{"formula": "surface reaction MoO2Br2_ad → MoO2Br_ad + Br_ad on Si-terminated MoSi2(112) (tetragonal phase) in the presence of 12.1 coadsorbed O per nm²", "case": "1.24 nm² cell", "xc": "harmonic transition-state theory on rev-vdW-DF2", "remark": "this method missed its lab check on clean surfaces' barriers; the surface itself rearranges; the layer rearranges into a higher form than its reference, and a lower one may exist; the layer has a lower arrangement that the search missed; may include a further rebuilding of the surface", "log10 of the reverse reaction rate per site in s⁻¹ at unit coverages and 300 °C": -8.2}
{"formula": "reaction Ni(CH2CHCH)(Cp)* → Ni(Cp)* + CH2CHCH* on Ni/Si-terminated NiSi(010) (axes b < a < c)", "xc": "harmonic transition-state theory on r²SCAN+rVV10//rev-vdW-DF2", "remark": "the same calculation in rev-vdW-DF2 missed its lab check on barriers", "log10 of the reverse reaction rate per site in s⁻¹ at unit coverages and 300 °C": -1.0}
{"formula": "elementary step H2* → 2 H* on the Al/Ni-terminated (110) surface of NiAl bearing 14.9 preadsorbed H per nm²", "case": "0.94 nm² cell", "xc": "harmonic transition-state theory on r²SCAN+rVV10//rev-vdW-DF2", "remark": "the same calculation in rev-vdW-DF2 missed its lab check on clean surfaces' barriers; the layer rearranges into a higher form than its reference, and a lower one may exist; DFT didn't follow the whole path", "log10 of the reverse reaction rate per site in s⁻¹ at unit coverages and 300 °C": 7.3}
{"formula": "reaction CO2* → CO* + O* on Mo(321) precovered with 9.0 CO per nm²", "case": "1.11 nm² cell", "xc": "harmonic transition-state theory on RPBE//rev-vdW-DF2", "remark": "the surface itself rearranges; the layer rearranges into a lower form than its reference; the layer rearranges into a higher form than its reference, and a lower one may exist; the layer has a lower arrangement that the search missed; the barrier may be far too high, as the path may not begin at the reactant's lowest pose; the search may have missed a lower arrangement of the layer", "log10 of the reverse reaction rate per site in s⁻¹ at unit coverages and 300 °C": 8.7}
{"formula": "SiH3Cl* dissociating to SiH3* + Cl* on Co/Si-terminated CoSi(100) at 3.2 Me-amd/nm²", "case": "1.56 nm² cell, Me-amd: N,N'-dimethylacetamidinate", "xc": "harmonic transition-state theory on RPBE//rev-vdW-DF2", "remark": "the layer rearranges into a lower form than its reference; the layer has a lower arrangement that the search missed", "log10 of the reverse reaction rate per site in s⁻¹ at unit coverages and 300 °C": -0.5}
{"formula": "elementary step CH3CH2OH(ad) → CH3CH2O(ad) + H(ad) on acac-modified Rh(111) (ligand density 1.9 nm⁻²)", "case": "1.57 nm² cell, acac: acetylacetonate", "xc": "harmonic transition-state theory on RPBE//rev-vdW-DF2", "remark": "the barrier may be too high, as the path starts above the reactants' lowest state", "log10 of the reverse reaction rate per site in s⁻¹ at unit coverages and 300 °C": 6.6}
{"formula": "step HCHO* → HCO* + H* on p-cymene-precovered Ru(0001) (0.6 p-cymene/nm²)", "case": "1.59 nm² cell, cymene: p-cymene", "xc": "harmonic transition-state theory on r²SCAN+rVV10//rev-vdW-DF2", "remark": "the same calculation in rev-vdW-DF2 missed its lab check on clean surfaces' barriers; an adsorbed state may be short-lived", "log10 of the reverse reaction rate per site in s⁻¹ at unit coverages and 300 °C": 8.7}
{"formula": "decomposition of CH3CH2I* to CH3CHI* + H* over Ir(111) in the presence of coadsorbed cyclopentadienyl (Cp) at 1.9 nm⁻²", "case": "1.61 nm² cell", "xc": "harmonic transition-state theory on RPBE//rev-vdW-DF2", "remark": "the layer has a lower arrangement that the search missed; further bonds break past the saddle", "log10 of the reverse reaction rate per site in s⁻¹ at unit coverages and 300 °C": 5.0}